Calculated properties

Sc5Sb4Te [I4/m] by r2SCAN+rVV10 -> magnetic moment per atom 0.0 μB per atom
C15 yttrium dialuminide by r2SCAN -> magnetic moment per atom 0.0 μB per atom
BaZnOSe [P63mc] by r2SCAN -> magnetic moment per atom 0.0 μB per atom
ZnSnC8O8N12H20Cl4 [P-1] by HSE06+D3 -> magnetic moment per atom 0.0 μB per atom